First-principles data

According to ωB97M-V/SMD//B3LYP-D4, the first intermediate in the aqueous cleavage of the Si-N bond of SiF3-NHSiF3 (a cluster model of silicon nitride) by F⁻ (3 further explicit waters, etchant at 1 mol/L, associative path; at this point: adduct) has a Si–N(leaving group) Wiberg bond index of 0.71, an intrinsic atomic orbital (IAO) charge on the Si center of 2.02 e and a net atomic charge of the leaving N from IAO population analysis of -1.23 e.
At the ωB97M-V/SMD//B3LYP-D4 level, the fourth intermediate in the aqueous cleavage of the Si-N bond of Si(NH2)(OH)2-N(SiH3)2 (a cluster model of silicon nitride) by HO2⁻ (keeping its O-O bond) (3 further explicit waters, etchant at 1 mol/L, associative path; at this point: adduct) shows a Si–N(leaving group) Wiberg bond index of 0.33, an intrinsic atomic orbital (IAO) charge on the Si center of 1.78 e and a net atomic charge of the leaving N from IAO population analysis of -1.10 e.
According to ωB97M-V/SMD//B3LYP-D4, the third activated complex formed as the HF2⁻ ion breaks the Si–N bond of Si(NHSiH3)F2-NHSiH3 (a cluster mimicking silicon nitride) in aqueous solution (3 further explicit waters, etchant at 1 mol/L, associative path; at this point: Si-O forms) has a Si–N(leaving group) Wiberg bond index of 0.50, an intrinsic atomic orbital (IAO) charge on the Si center of 1.93 e, a net atomic charge of the leaving N from IAO population analysis of -0.94 e and a Wiberg bond order of the Si–O bond being formed of 0.10.
According to ωB97M-V/SMD//B3LYP-D4, TS1 for aqueous OH⁻/N(CH3)4⁺ cleavage of the Si-N bond in the silicon nitride cluster Si(NH2)2(OH)-N(SiH3)2 (3 further explicit waters, etchant at 1 mol/L, its parts already together, associative path; at this point: Si-O forms and H transfer) has a Si–N(leaving group) Wiberg bond index of 0.67, an intrinsic atomic orbital (IAO) charge on the Si center of 1.74 e, a net atomic charge of the leaving N from IAO population analysis of -1.32 e and a Wiberg bond order of the Si–O bond being formed of 0.16.
At the ωB97M-V/SMD//B3LYP-D4 level, the second transition state in the aqueous cleavage of the Si-N bond of Si(CH3)(NH2)2-NHSiH3 (a cluster model of SiCN) by F⁻ with NH4⁺ (3 further explicit waters, etchant at 1 mol/L, its parts already together, associative path; at this point: 2 H transfers) shows a Si–N(leaving group) Wiberg bond index of 0.76, an intrinsic atomic orbital (IAO) charge on the Si center of 1.68 e and a net atomic charge of the leaving N from IAO population analysis of -1.17 e.
At the ωB97M-V/SMD//B3LYP-D4 level, the fourth transition state in the aqueous cleavage of the Si-N bond of Si(NH2)2(OH)-NHSiH3 (a cluster model of silicon nitride) by water (1 further explicit water, in pure water, associative path; at this point: Si-N breaks) shows a Si–N(leaving group) Wiberg bond index of 0.20, an intrinsic atomic orbital (IAO) charge on the Si center of 1.77 e and a net atomic charge of the leaving N from IAO population analysis of -0.97 e.
At the ωB97M-V/SMD//B3LYP-D4 level, the third transition state in the aqueous cleavage of the Si-N bond of Si(NH2)2-NH in the ring Si(NH2)2NH(SiH2NH)3 (a cluster model of silicon nitride) by HF2⁻ (3 further explicit waters, etchant at 1 mol/L, associative path; at this point: Si-N breaks) shows a Si–N(leaving group) Wiberg bond index of 0.19, an intrinsic atomic orbital (IAO) charge on the Si center of 1.81 e and a net atomic charge of the leaving N from IAO population analysis of -0.99 e.
At the ωB97M-V/SMD//B3LYP-D4 level, the 1st TS for Si-N cleavage with H2PO4⁻(aq) as the etching species and the Si(CH3)(OH)2-NHSiH3 cluster standing in for SiCN (3 further explicit waters, etchant at 1 mol/L, associative path; at this point: Si-O forms) shows a Si–N(leaving group) Wiberg bond index of 0.49, an intrinsic atomic orbital (IAO) charge on the Si center of 1.76 e, a net atomic charge of the leaving N from IAO population analysis of -0.94 e and a Wiberg bond order of the Si–O bond being formed of 0.16.
At the ωB97M-V/SMD//B3LYP-D4 level, the first transition state in the aqueous cleavage of the Si-N bond of Si(OH)F2-NHSiH3 (a cluster model of silicon nitride) by F⁻ with NH4⁺ (3 further explicit waters, etchant at 1 mol/L, its parts already together, associative path; at this point: Si-F forms) shows a Si–N(leaving group) Wiberg bond index of 0.80, an intrinsic atomic orbital (IAO) charge on the Si center of 1.96 e, a net atomic charge of the leaving N from IAO population analysis of -1.21 e and a Wiberg bond order of the Si–F bond being formed of 0.15.
According to ωB97M-V/SMD//B3LYP-D4, the second intermediate in the aqueous cleavage of the Si-N bond of Si(SiH3)2(NH2)-NHSiH3 (a cluster model of silicon-rich nitride) by HF with H3O⁺ (3 further explicit waters, etchant at 1 mol/L, its parts already together, associative path; at this point: adduct) has a Si–N(leaving group) Wiberg bond index of 0.40, an intrinsic atomic orbital (IAO) charge on the Si center of 0.96 e, a net atomic charge of the leaving N from IAO population analysis of -0.96 e and a Si-F WBO (newly formed bond) of 0.46.
According to ωB97M-V/SMD//B3LYP-D4, the second transition state in the aqueous cleavage of the Si-N bond of Si(NH2)2-NH in the ring Si(NH2)2NH(SiH2NH)3 (a cluster model of silicon nitride) by F⁻ (3 further explicit waters, etchant at 1 mol/L, associative path; at this point: H transfer) has a Si–N(leaving group) Wiberg bond index of 0.69, an intrinsic atomic orbital (IAO) charge on the Si center of 1.73 e and a net atomic charge of the leaving N from IAO population analysis of -1.17 e.
According to ωB97M-V/SMD//B3LYP-D4, the fourth transition state in the aqueous cleavage of the Si-N bond of Si(NH2)2-NH in the ring Si(NH2)2NH(SiH2NH)3 (a cluster model of silicon nitride) by acid hydrolysis with H3O⁺ (3 further explicit waters, etchant at 1 mol/L, associative path; at this point: Si-N breaks) has a Si–N(leaving group) Wiberg bond index of 0.20, an intrinsic atomic orbital (IAO) charge on the Si center of 1.76 e and a net atomic charge of the leaving N from IAO population analysis of -0.98 e.
According to ωB97M-V/SMD//B3LYP-D4, the first intermediate in the aqueous cleavage of the Si-N bond of Si(OH)2F-NHSiH3 (a cluster model of silicon nitride) by HO2⁻ (keeping its O-O bond) (3 further explicit waters, etchant at 1 mol/L, associative path; at this point: adduct) has a Si–N(leaving group) Wiberg bond index of 0.73, an intrinsic atomic orbital (IAO) charge on the Si center of 1.85 e and a net atomic charge of the leaving N from IAO population analysis of -1.19 e.
At the ωB97M-V/SMD//B3LYP-D4 level, the third intermediate (INT3) in the NH3-assisted aqueous hydrolysis of the Si-N bond of Si(NH2)F2-NHSiH3, a silicon nitride cluster model (3 further explicit waters, etchant at 1 mol/L, associative path; at this point: adduct) shows a Si–N(leaving group) Wiberg bond index of 0.60, an intrinsic atomic orbital (IAO) charge on the Si center of 1.86 e and a net atomic charge of the leaving N from IAO population analysis of -1.17 e.
According to ωB97M-V/SMD//B3LYP-D4, the first transition state in the aqueous cleavage of the Si-N bond of SiF3-NHSiH3 (a cluster model of silicon nitride) by H3PO4 (4 further explicit waters, etchant at 1 mol/L, associative path; at this point: Si-O forms) has a Si–N(leaving group) Wiberg bond index of 0.86, an intrinsic atomic orbital (IAO) charge on the Si center of 2.04 e, a net atomic charge of the leaving N from IAO population analysis of -1.20 e and a Wiberg bond order of the Si–O bond being formed of 0.10.
At the ωB97M-V/SMD//B3LYP-D4 level, the second intermediate in the aqueous cleavage of the Si-N bond of Si(NH2)(OH)2-NHSiH3 (a cluster model of silicon nitride) by HF2⁻ with NH4⁺ (3 further explicit waters, etchant at 1 mol/L, its parts already together, associative path; at this point: adduct) shows a Si–N(leaving group) Wiberg bond index of 0.45, an intrinsic atomic orbital (IAO) charge on the Si center of 1.89 e, a net atomic charge of the leaving N from IAO population analysis of -0.93 e and a Si-F WBO (newly formed bond) of 0.57.
At the ωB97M-V/SMD//B3LYP-D4 level, the second transition state in the aqueous cleavage of the Si-N bond of SiF3-NHBH2 (a cluster model of SiBN) by F⁻ (3 further explicit waters, etchant at 1 mol/L, associative path; at this point: Si-O forms) shows a Si–N(leaving group) Wiberg bond index of 0.65, an intrinsic atomic orbital (IAO) charge on the Si center of 2.00 e, a net atomic charge of the leaving N from IAO population analysis of -0.96 e and a Wiberg bond order of the Si–O bond being formed of 0.08.
At the ωB97M-V/SMD//B3LYP-D4 level, the first transition state in the aqueous cleavage of the Si-N bond of Si(NH2)(OH)2-NHSiH3 (a cluster model of silicon nitride) by two HF (3 further explicit waters, etchant at 1 mol/L, its parts already together, associative path; at this point: Si-F forms and H transfer) shows a Si–N(leaving group) Wiberg bond index of 0.81, an intrinsic atomic orbital (IAO) charge on the Si center of 1.86 e, a net atomic charge of the leaving N from IAO population analysis of -1.20 e and a Wiberg bond order of the Si–F bond being formed of 0.13.
At the ωB97M-V/SMD//B3LYP-D4 level, the 1st TS for Si-N cleavage with H2F3⁻(aq) as the etching species and the Si(CH3)(NH2)2-NHSiH3 cluster standing in for SiCN (3 further explicit waters, etchant at 1 mol/L, associative path; at this point: Si-F forms) shows a Si–N(leaving group) Wiberg bond index of 0.83, an intrinsic atomic orbital (IAO) charge on the Si center of 1.68 e, a net atomic charge of the leaving N from IAO population analysis of -1.17 e and a Wiberg bond order of the Si–F bond being formed of 0.15.
According to ωB97M-V/SMD//B3LYP-D4, the second transition state in the aqueous cleavage of the Si-N bond of SiCl(OH)2-NHSiH3 (a cluster model of nitride with leftover Cl) by H3PO4 with H3O⁺ (3 further explicit waters, etchant at 1 mol/L, its parts already together, associative path; at this point: Si-N breaks) has a Si–N(leaving group) Wiberg bond index of 0.16, an intrinsic atomic orbital (IAO) charge on the Si center of 1.76 e and a net atomic charge of the leaving N from IAO population analysis of -0.98 e.
At the ωB97M-V/SMD//B3LYP-D4 level, the first intermediate in the aqueous cleavage of the Si-N bond of SiF3-NHSiH3 (a cluster model of silicon nitride) by F⁻ (4 further explicit waters, etchant at 1 mol/L, associative path; at this point: adduct) shows a Si–N(leaving group) Wiberg bond index of 0.78, an intrinsic atomic orbital (IAO) charge on the Si center of 1.99 e and a net atomic charge of the leaving N from IAO population analysis of -1.20 e.
At the ωB97M-V/SMD//B3LYP-D4 level, the first transition state in the aqueous cleavage of the Si-N bond of Si(OH)F2-NHSiH3 (a cluster model of silicon nitride) by HO2⁻ (keeping its O-O bond) (3 further explicit waters, etchant at 1 mol/L, associative path; at this point: Si-O forms) shows a Si–N(leaving group) Wiberg bond index of 0.81, an intrinsic atomic orbital (IAO) charge on the Si center of 1.99 e, a net atomic charge of the leaving N from IAO population analysis of -1.22 e and a Wiberg bond order of the Si–O bond being formed of 0.07.
According to ωB97M-V/SMD//B3LYP-D4, the third transition state in the aqueous cleavage of the Si-N bond of SiH(OH)2-NHSiH3 (a cluster model of silicon nitride) by F⁻ with NH4⁺ (3 further explicit waters, etchant at 1 mol/L, its parts already together, associative path; at this point: Si-N breaks and H transfer) has a Si–N(leaving group) Wiberg bond index of 0.34, an intrinsic atomic orbital (IAO) charge on the Si center of 1.64 e and a net atomic charge of the leaving N from IAO population analysis of -0.94 e.
At the ωB97M-V/SMD//B3LYP-D4 level, the second transition state in the aqueous cleavage of the Si-N bond of Si(OH)F2-NHSiH3 (a cluster model of silicon nitride) by HO2⁻ (keeping its O-O bond) (3 further explicit waters, etchant at 1 mol/L, associative path; at this point: H transfer) shows a Si–N(leaving group) Wiberg bond index of 0.52, an intrinsic atomic orbital (IAO) charge on the Si center of 1.92 e and a net atomic charge of the leaving N from IAO population analysis of -1.08 e.